Simulation summary

ZrH$_2$ (101) covered by TaSi$_2$ (0001), coincidence cell 2 was studied in r²SCAN+rVV10, where its work of separation equals 2.76 J/m2, its shortest interatomic distance across the interface equals 1.94 Å and its ΔΦ (TaSi$_2$ relative to ZrH$_2$) equals 0.493 eV.
Within r²SCAN+rVV10, Au (111) covered by Nb$_2$AlC (0001), coincidence cell 2 is found to have a work of separation of 3.95 J/m2, a shortest interatomic distance across the interface of 2.68 Å and a ΔΦ (Nb$_2$AlC relative to Au) of -0.548 eV.
La$_2$Si$_2$O$_7$ (001) covered by Ni$_3$S$_2$ (10-11) was studied in r²SCAN+rVV10 (remark: this method failed a lab check: work of separation), where its work of separation equals 0.735 J/m2.
Within r²SCAN+rVV10, Ga$_4$GeO$_8$ (20-1) covered by Au (111) (remark: this method failed a lab check: work of separation) is found to have a work of separation of 0.509 J/m2.
I4/mcm Mo2B(001) on Fm-3m Cu(100) was studied in r²SCAN+rVV10, where its work of separation equals 4.63 J/m2, its shortest interatomic distance across the interface equals 2.20 Å and its ΔΦ (Mo$_2$B relative to Cu) equals 0.300 eV.
Ti$_9$Se$_2$ (010) covered by NbAs$_2$ (20-1) was studied in r²SCAN+rVV10, where its work of separation equals 2.33 J/m2, its shortest interatomic distance across the interface equals 2.50 Å and its ΔΦ (NbAs$_2$ relative to Ti$_9$Se$_2$) equals 1.04 eV.
Sb$_2$AsS$_2$ (20-1) covered by AuSn (0001) was studied in r²SCAN+rVV10 (remark: this method failed a lab check: work of separation), where its work of separation equals 0.304 J/m2.
Xe (111) covered by hexagonal CuAlO$_2$ (10-10) was studied in r²SCAN+rVV10, where its work of separation equals 0.192 J/m2, its shortest interatomic distance across the interface equals 3.35 Å and its dipole-induced potential shift at the interface equals 0.264 eV.
Nb$_5$Ge$_3$ (110) covered by Cd (0001) was studied in r²SCAN+rVV10, where its work of separation equals 2.18 J/m2, its shortest interatomic distance across the interface equals 2.84 Å and its ΔΦ (Cd relative to Nb$_5$Ge$_3$) equals -0.0148 eV.
rhombohedral Ga$_2$O$_3$ (0001) covered by Fe$_2$O$_3$ (0001) was studied in r²SCAN+rVV10, where its work of separation equals 2.90 J/m2, its shortest interatomic distance across the interface equals 2.10 Å and its dipole-induced potential shift at the interface equals -1.21 eV.
C2/c SnNb2O6(100) on Pnma Ca2SiO4(010) was studied in r²SCAN+rVV10, where its work of separation equals 1.21 J/m2, its shortest interatomic distance across the interface equals 2.06 Å and its dipole-induced potential shift at the interface equals 1.35 eV.
Within r²SCAN+rVV10, PbClF (001) covered by NaErS$_2$ (10-14) is found to have a work of separation of 0.757 J/m2, a shortest interatomic distance across the interface of 2.65 Å and a dipole-induced potential shift at the interface of -0.670 eV.
TaN (11-20) (P-6m2) covered by TaO$_2$ (100), coincidence cell 2 was studied in r²SCAN+rVV10, where its work of separation equals 2.64 J/m2, its shortest interatomic distance across the interface equals 2.08 Å and its ΔΦ (TaO$_2$ relative to TaN) equals -0.485 eV.
a film of Mg (0001) on Ti$_2$N (111) was studied in r²SCAN+rVV10, where its work of separation equals 1.85 J/m2, its work of adhesion W$_{ad}$ (at most 2γ_metal) equals 1.33 J/m2, its contact angle equals 0 deg and its vertical distance across the interface equals 2.29 Å.
Au (100) covered by Co$_2$FeAl (100), coincidence cell 2 was studied in r²SCAN+rVV10, where its work of separation equals 4.07 J/m2, its shortest interatomic distance across the interface equals 2.65 Å and its ΔΦ (Co$_2$FeAl relative to Au) equals -0.960 eV.
Rb$_2$O (110) covered by ScAl$_3$ (110), coincidence cell 3 was studied in r²SCAN+rVV10 (remark: this method failed a lab check: work of separation), where its work of separation equals 1.54 J/m2.
BaAg$_5$ (10-10) covered by Ta$_2$C (01-11) was studied in r²SCAN+rVV10, where its work of separation equals 2.09 J/m2, its shortest interatomic distance across the interface equals 2.64 Å and its ΔΦ (Ta$_2$C relative to BaAg$_5$) equals 0.397 eV.
Rb$_2$CaH$_4$ (001) covered by cubic GaN (110), coincidence cell 2 was studied in r²SCAN+rVV10, where its work of separation equals 1.01 J/m2, its shortest interatomic distance across the interface equals 1.76 Å and its dipole-induced potential shift at the interface equals 3.61 eV.
MgO (100) covered by Ba$_3$P$_4$ (010), coincidence cell 2 was studied in r²SCAN+rVV10, where its work of separation equals 0.422 J/m2, its shortest interatomic distance across the interface equals 2.83 Å and its dipole-induced potential shift at the interface equals -0.141 eV.
Within r²SCAN+rVV10, a film of Ta (110) on YOF (0001) (remark: this method failed a lab check: a work of adhesion's change between two substrates) is found to have a work of separation of 0.620 J/m2, a work of adhesion W$_{ad}$ (at most 2γ_metal) of 0.620 J/m2 and a contact angle of 142 deg.
Within r²SCAN+rVV10, Te$_3$SeO$_8$ (001) covered by Ge (110) is found to have a work of separation of 0.409 J/m2, a shortest interatomic distance across the interface of 1.92 Å and a dipole-induced potential shift at the interface of 0.891 eV.
Within r²SCAN+rVV10, Ba$_2$SnO$_4$ (001) covered by XeF$_3$ (11-1) is found to have a work of separation of 0.747 J/m2, a shortest interatomic distance across the interface of 2.36 Å and a dipole-induced potential shift at the interface of 2.57 eV.
the hexagonal SrAg5(10-10)/hexagonal BaNiO3(10-10) interface was studied in r²SCAN+rVV10 (remark: this method failed a lab check: work of separation), where its work of separation equals 1.57 J/m2.
Within r²SCAN+rVV10, GaGeTe (0001) covered by Ga$_2$Te$_5$ (100) is found to have a work of separation of 0.184 J/m2, a shortest interatomic distance across the interface of 3.83 Å and a dipole-induced potential shift at the interface of 0.0624 eV.
Within r²SCAN+rVV10, SiS$_2$ (010) covered by InGaSb$_2$ (001) [zincblende (100)] is found to have a work of separation of 0.162 J/m2, a shortest interatomic distance across the interface of 3.36 Å and a dipole-induced potential shift at the interface of 0.209 eV.
hexagonal MoS$_2$ (0001) covered by ZnSiO$_3$ (100) was studied in r²SCAN+rVV10, where its work of separation equals 0.509 J/m2, its shortest interatomic distance across the interface equals 2.43 Å and its dipole-induced potential shift at the interface equals 1.25 eV.
InTaO$_4$ (010) covered by GaF$_3$ (01-12) was studied in r²SCAN+rVV10, where its work of separation equals 1.12 J/m2, its shortest interatomic distance across the interface equals 1.96 Å and its dipole-induced potential shift at the interface equals 2.64 eV.
SrO$_2$ (001) covered by PtS (101) was studied in r²SCAN+rVV10, where its work of separation equals 0.682 J/m2, its shortest interatomic distance across the interface equals 2.10 Å and its dipole-induced potential shift at the interface equals 2.39 eV.
Within r²SCAN+rVV10, BaWO$_4$ (001) covered by BiSe$_2$ (100) is found to have a work of separation of 0.396 J/m2, a shortest interatomic distance across the interface of 2.46 Å and a dipole-induced potential shift at the interface of 0.696 eV.
Within r²SCAN+rVV10, P6/mmm ThNi2(10-11) on Fdd2 Sr3P4(010) (remark: this method failed a lab check: work of separation) is found to have a work of separation of 1.60 J/m2.
Al (111) covered by TaB (111) was studied in r²SCAN+rVV10, where its work of separation equals 3.24 J/m2, its shortest interatomic distance across the interface equals 2.19 Å and its ΔΦ (TaB relative to Al) equals 0.273 eV.
HfS$_2$ (0001) covered by Zn$_2$SnO$_4$ (101) [spinel (111)] was studied in r²SCAN+rVV10, where its work of separation equals 0.395 J/m2, its shortest interatomic distance across the interface equals 2.19 Å and its dipole-induced potential shift at the interface equals 1.45 eV.